DFT results

Cu at the Σ5 (310)[001] symmetric tilt grain boundary in fcc Ir, 1.07 solute atoms per nm²
functional: RPBE
remark: the same calculation in r2SCAN missed its lab check
most negative segregation energy among the sites, from the most stable site in bulk Ir (negative = attractive): -0.28 eV